Computed values

Compound	Case	Method	Remark	Result
bare non-crystalline HfO$_2$	surface O atom (bonded to 2 Hf, and to Hf of the adsorbate; 0.5 Å below the adsorbate-free surface's top heavy atom) beside reacted HfCl4 (split into Cl3Hf (on Hf and O) and Cl (on Hf)), at a coverage of 0.84/nm²	HSE06 ΔSCF on r2SCAN+rVV10 geometries	its lab check passed, but had no case like this; one small patch, and a learned potential made the glass; other products may be lower	O 1s core-level binding energy (CLBE, from the surface's pre-adsorption vacuum level, aligned to one measured peak) 536.01 eV; O 1s core-level shift with respect to the substrate line 0.39 eV
(111) facet of Y$_2$O$_3$ in the bixbyite structure, hydroxylated to 3.1 bridging OH per nm²	O atom (in C2F3O2; bonded to C, and to 2 Y of the surface) of the adsorbed product of the step OH* + CF3COOH → O2CCF3* + H2O, at a coverage of 0.52/nm²	r2SCAN ΔSCF on r2SCAN+rVV10 geometries	its lab check passed, but had no case like this; the product may have lower forms	O 1s core-level binding energy (CLBE, from the surface's pre-adsorption vacuum level, aligned to one measured peak) 536.63 eV; O 1s core-level shift with respect to the substrate line 3.74 eV; initial-state contribution to the O 1s core-level shift relative to the substrate peak 2.58 eV; final-state (screening) contribution to the O 1s binding energy shift from the substrate line 1.16 eV
silanol-terminated SiO$_2$ (α-cristobalite, (101) face) with 4.9 single ≡Si–OH sites per nm²	surface O atom (bonded to Si, and to Sb of the adsorbate; 0.4 Å below the adsorbate-free surface's top heavy atom) beside the adsorbed product of the step O-H* + SbI3 → O-SbI2* + HI, at a coverage of 0.61/nm²	r2SCAN ΔSCF on r2SCAN+rVV10 geometries	its lab check passed, but had no case like this; the product may have lower forms; less sure, as electrons probably drifted into a level that the hole pulls down	O 1s core-level binding energy (CLBE, from the surface's pre-adsorption vacuum level, aligned to one measured peak) 536.97 eV; O 1s core-level shift with respect to the substrate line -1.00 eV; final-state (screening) contribution to the O 1s binding energy shift from the substrate line -0.84 eV
fluorinated wurtzite ZnO(10-10), with 11.9 F per nm²	surface O atom (bonded to 2 Zn, and to Ti of the adsorbate; 1.6 Å below the adsorbate-free surface's top heavy atom) beside reacted TiCl4 (split into Cl3Ti (on F, O and Zn) and Cl (on Zn)), coverage 0.75 per nm²	HSE06 ΔSCF on r2SCAN+rVV10 geometries	its lab check passed, but had no case like this; the surface is metastable, as it has a lower form; other products may be lower	O 1s core-level binding energy (CLBE, from the surface's pre-adsorption vacuum level, aligned to one measured peak) 538.00 eV; O 1s core-level shift with respect to the substrate line 0.75 eV
bare α-Al2O3(0001)	surface O atom (bonded to 5 Al; 2.2 Å below the adsorbate-free surface's top heavy atom; one of 2 alike) beside reacted SF4 (split into F3S (on O) and F (on Al)), coverage 0.73 per nm²	HSE06 ΔSCF on r2SCAN+rVV10 geometries	its lab check passed, but had no case like this; other products may be lower	O 1s core-level binding energy (CLBE, from the surface's pre-adsorption vacuum level, aligned to one measured peak) 535.54 eV; O 1s core-level shift with respect to the substrate line 0.31 eV
pristine TiN(100)	O atom (in C4H10AlO; bonded to C and Al, and to Ti of the surface) of the adsorbed product of the step AlMe2(OiPr) → AlMe(OiPr)* + Me*, at a coverage of 0.86/nm²	PBEsol ΔSCF on r2SCAN+rVV10 geometries	its lab check passed, but had no case like this; the program warned about the relaxation's electronic state; the product may have lower forms; the hole is probably overscreened in this small cell	O 1s binding energy (referenced to the Fermi level, calibrated to one measured line) 532.48 eV
pristine monoclinic ZrO$_2$($\bar{1}$11)	surface O atom (bonded to 2 Zr, and to Si of the adsorbate; level with the adsorbate-free surface's top heavy atom) beside intact adsorbed SiH4, at a coverage of 0.75/nm²	PBEsol ΔSCF on r2SCAN+rVV10 geometries	its lab check passed, but had no case like this; at best metastable, as a reacted form is lower	O 1s core-level binding energy (CLBE, from the surface's pre-adsorption vacuum level, aligned to one measured peak) 535.27 eV; O 1s core-level shift with respect to the substrate line -0.07 eV
La$_2$O$_3$(0001) (hexagonal phase, clean surface)	O atom (bonded to C, and to 2 La of the surface) of intact adsorbed acetic acid, at a coverage of 0.83/nm²	HSE06 ΔSCF on r2SCAN+rVV10 geometries	its lab check passed, but had no case like this; at best metastable, as a reacted form is lower; a little less sure, as it converged slowly	O 1s core-level binding energy (CLBE, from the surface's pre-adsorption vacuum level, aligned to one measured peak) 534.86 eV
silicon (100) surface (2×1) whose dimers each carry one hydrogen atom and one OH group, with all the groups on the same side of the row	surface O atom (bonded to H and Si, and to Al of the adsorbate; donating an H bond to O; level with the adsorbate-free surface's top heavy atom) beside intact adsorbed Al(NMe2)3, at a coverage of 0.85/nm²	PBEsol ΔSCF on r2SCAN+rVV10 geometries	its lab check passed, but had no case like this; the surface is metastable, as it has a lower form; at best metastable, as a reacted form is lower	O 1s core-level binding energy (CLBE, from the surface's pre-adsorption vacuum level, aligned to one measured peak) 537.41 eV
Ir(111), with a quarter layer of O in fcc hollows (2×2)	O atom (bonded to C; O-C 1.14 Å; one of 4 alike) of intact adsorbed dicobalt hexacarbonyl tert-butylacetylene, coverage 0.98 per nm²	PBEsol ΔSCF on r2SCAN+rVV10 geometries	its lab check passed, but had no case like this; at best metastable, as a reacted form is lower; a charge-transfer final state, so the main line may lie higher	O 1s binding energy (referenced to the Fermi level, calibrated to one measured line) 532.89 eV
Ru(0001) slab with an ordered (2×2) overlayer of O adatoms in threefold hcp positions (¼ monolayer)	surface O atom (bonded to 2 Ru, and to Si of the adsorbate; 0.5 Å above the adsorbate-free surface's top heavy atom) beside intact adsorbed SiF2, at a coverage of 0.99/nm²	PBEsol ΔSCF on r2SCAN+rVV10 geometries	its lab check passed, but had no case like this; a bond of the surface opens	O 1s binding energy (referenced to the Fermi level, calibrated to one measured line) 530.27 eV